DFT results

crystal; symmetry; case; method; remark; result
H3PO4-assisted aqueous Si–N bond hydrolysis at Si(OH)2-NH in the cyclic silicon nitride cluster model Si(OH)2NH(SiH2NH)3; -; associative pathway, 3 additional explicit waters, etchant concentration 1 mol/L; r²SCAN-D4/SMD//B3LYP-D4; "this method missed its lab check; the change with temperature is unreliable; ωB97M-V's Si-N barriers are far below those from measured etch rates"; "log10 k (Eyring, per bond, k in s⁻¹, 80 °C, 1 M etchant) 4.2; log10 k (Eyring, per bond, k in s⁻¹, 160 °C, 1 M etchant) 3.7"
Si in hcp Ru at the symmetric tilt grain boundary with boundary plane (11-24) and rotation axis [1-100]; -; replacing ruthenium 1.8 Å from the grain-boundary plane, one solute atom for every 0.65 nm²; DFT (r2SCAN); this method missed its lab check; E_seg relative to a substitutional site in bulk Ru (negative if bound) -0.10 eV
aq. HO2⁻ oxidation of Si(SiH3)F2-SiH3 (Si-Si bond, Si cluster model); -; extra explicit H2O: 3, etchant: 1 mol/L, reaction type: multistep oxidation; ωB97M-V/SMD//B3LYP-D4; this method missed its lab check; "gas-phase electronic energy term in the Gibbs free energy barrier ΔG‡ at 25 °C 33.0 kJ/mol; implicit-solvent correction to the activation free energy at 25 °C 3.5 kJ/mol; ΔZPVE term in ΔG‡ (25 °C) -5.9 kJ/mol; thermal enthalpy component of the free energy barrier at 25 °C 0.3 kJ/mol; contribution of the entropy of activation to ΔG‡ at 25 °C (−TΔS‡) -0.8 kJ/mol"
reaction Mo((CH3)3CN)(N(CH3)2)2* → Mo((CH3)3CN)(N(CH3)2)* + N(CH3)2* on Mo(111); -; -; harmonic transition-state theory on optB88-vdW//rev-vdW-DF2; the same calculation in rev-vdW-DF2 missed its lab check on barriers; "log10 of the forward rate constant in s⁻¹ at 200 °C 10.6; log10 of the forward rate constant in s⁻¹ at 300 °C 10.9; log10 of the forward rate constant in s⁻¹ at 400 °C 11.2; log10 k_b (s⁻¹ per site, unit coverages) at 300 °C 5.1"
scission of surface-bound CH3CCN(CH3)CH3 into surface-bound N(CH3)2 and CH3CC on the Al/Ni termination of NiAl(110); -; -; r²SCAN+rVV10//rev-vdW-DF2; the same calculation in rev-vdW-DF2 missed its lab check; "E_TS − E_IS, with the adsorbed reactant as initial state 0.62 eV; apparent activation barrier, referenced to the gas-phase reactant -1.93 eV"
bare TiN(100) against amorphous Al2O3 terminated by 7.2 OH per nm²; -; "initial uptake of MoOCl4 after the inhibitor aniline (100 Pa; a full layer wherever it stays), precursor gas at 10 Pa"; transition-state theory on rev-vdW-DF2//r²SCAN+rVV10 (no better than guessing on published processes); "this method missed its lab check on sticking probabilities; first steps on ideal surfaces, not a film's selectivity; one patch of a glass that a learned potential made; the limits are for a further step that takes 1 s or no time; the slab has a lower form; this approach missed its lab check on selectivity; uptake on TiN(100) is rough"; "lower-bound estimate of the decadic logarithm of the uptake-rate ratio of TiN(100) to Al2O3 at 250 °C -14.0; upper bound of the log10 uptake-rate ratio of TiN(100) to Al2O3 at 250 °C -7.4"
F-terminated Si(100)-(2×1), one F per dimer atom; -; "etch step (*Ge)2(*SiF)SiF + HF(g) → (*Ge)2SiF2 + *SiHF (HF breaking the Si-Si dimer bond; Ge in place of two of the site's Si neighbours), in-plane supercell area: 1.18 nm2"; r²SCAN+rVV10; -; "ΔZPE of activation from the adsorbed state -0.08 eV; ZPE(TS) − ZPE(separated reactants) -0.02 eV; zero-point energy change upon adsorption prior to reaction 0.06 eV; reaction ZPE change, ΔZPE_rxn (product minus separated reactants) 0.04 eV"
beta-Si3N4; P63/m; P on Si's site next to interstitial O, charge 0, spin 1/2, about Cs symmetry, nucleus: Si with 4 N at 1.73 to 1.74 Å, 3.35 Å from the atom with the most spin, mean of 2 alike; r²SCAN on HSE06 geometries; -; site spin magnetisation (Voronoi-cell integration) 0.000 electrons
a-InGaZnO4 (cooling rate 3 K/ps); -; "O atom (bonded to 2 In and 1 Ga; to 2 In, 1 Ga and 1 Zn without the defect; 2.75 Å from the defect) at interstitial H (charge -1; as H on metal; nearest metals Zn at 1.6 Å, Zn at 1.8 Å, Ga at 2.8 Å, Ga at 3.0 Å and In at 3.1 Å)"; LAK on r²SCAN geometries; "such values missed their lab check; a learned potential made the glass; usually not the lowest form at this charge"; C_Q(¹⁷O) 4.25 MHz
amorphous Al2O3 between Mo(110) electrodes with 6.2 more O per nm²; -; "Al atom (bonded to 4 O at 1.72 to 1.83 Å; 5.0 Å into the amorphous Al2O3 from the electrode's outer plane) in a stack"; LAK ΔSCF on r²SCAN geometries; "atoms' shifts narrowly missed their lab check; one small model of the interface; the stack has a lower, rebuilt form; the shift's zero is unsure by a few tenths of an eV; the frozen core made Al's shifts 12% off in test molecules"; Al 2p core-electron binding energy shift (ΔCEBE), zeroed at the mean for amorphous Al2O3 lying 3 to 5.5 Å from the metal -0.16 eV
isolated neutral K–Ag diatomic system; -; lowest state identified, spin-unrestricted SCF; scalar-relativistic r²SCAN; -; difference between the numbers of majority- and minority-spin electrons at 2.4 Å 0.00
HfO2; Pca21; vacancy of O, charge -1, spin 1/2, on the O site with 4 Hf at a mean 2.18 Å, about C1 symmetry, nucleus: Hf with 6 O at 2.08 to 2.40 Å, with the most spin; DD-PBE0 on HSE06 geometries; the electron may be partly the host's own; site spin magnetisation (Voronoi-cell integration) 0.226 electrons
Al3Zr; I4/mmm; randomly placed Al atoms on Zr sites, D023 structure, 5.8 per 100 lattice sites, or 23% of the Zr sites; DFT-PBEsol; -; DOS at E_F 0.36 states/(eV atom)
TaN(001)/a-Al2O3/TaN(001) MIM structure with 4.8 added oxygen atoms per nm²; -; "N atom (bonded to 1 Al at 1.83 Å and 4 Ta at 2.13 to 2.16 Å; bonded to the added Al; 1.5 Å into the electrode from the electrode's outer plane) at Al on Ta's site (0.3 Å outside the electrode's outer plane) in a stack"; LAK ΔSCF on r²SCAN geometries; "atoms' shifts narrowly missed their lab check; one small model of the interface; the stack has a lower, rebuilt form"; "XPS binding energy of N 1s with respect to the Fermi level, calibrated to a single experimental line 397.09 eV; N 1s core-electron binding energy (CEBE) minus its mean inside the electrode without the defect -1.01 eV"
aqueous conversion of [Cu(NH3)(H2O)4]²⁺ (square pyramidal, doublet) to [Cu(NH3)(H2O)5]²⁺ (octahedral, doublet); -; H₂O(l) used to balance the equation; r²SCAN-D4/SMD//B3LYP-D4 with no outer waters; not checked against measurements; standard free energy change ΔG° at 25 °C -4.3 kJ/mol
GaN; -; interstitial H neighboring a vacancy on the Ga sublattice, charge +1, spin 3/2, about Cs symmetry, nucleus: Ga with 4 N at 1.93 to 1.95 Å, 1.94 Å from the atom with the most spin, mean of 2 alike; r²SCAN on HSE06 geometries; "a state with opposed spins is lower; the ground state is unsure; the isotropic part lacks core polarization; in a test radical the isotropic part was over 25% off the all-electron value"; "⁶⁹Ga isotropic hyperfine coupling -35.0 MHz; axial hyperfine coupling constant b of ⁶⁹Ga (with A∥ = a + 2b) -0.30 MHz"